Computed values

Compound  Space group  System  Method  Remark  Ionization energy [eV]
diamond cubic Si  Fd-3m  (111) surface, 9.5 Å film, hydrogen-capped  RPBE  -  4.85
Sn3Se3S2O  -  ultrathin sheet  PBE  doubtful  6.43